DFT results

Formula  Symmetry  Case  Theory  Remark  Result
Ga5Al3TeSe7  P3m1  Sb substituting for Se (site 4 of 7), 3.57% Sb  r2SCAN+D3(BJ)  doubtful: the moment doesn't fit the electron count, so bands are partly filled on this k-mesh  net μ_spin per cell 0.788 μ_B; highest spin magnetic moment among all atomic sites 0.103 μ_B
CaBi2TiO6  R3  Hf substitutional on Bi (Hf(Bi)) (3-fold site), 1 in 6  r2SCAN+rVV10  -  net μ_spin per cell 1 μ_B; highest spin magnetic moment among all atomic sites 0.528 μ_B
GdSnO  P4/nmm  neutral vacant Gd site (Va(Gd)), 24-atom cell  r2SCAN+SOC  -  net μ_spin per cell 48.2 μ_B; highest spin magnetic moment among all atomic sites 6.722 μ_B; largest orbital moment magnitude on any atom 0.003 μ_B
CaBi2RuO6  R3  Pb substitutional on Bi (Pb(Bi)) (site 1 of 2), 1 in 6  DFT-HSE06  -  net μ_spin per cell 7 μ_B; highest spin magnetic moment among all atomic sites 1.992 μ_B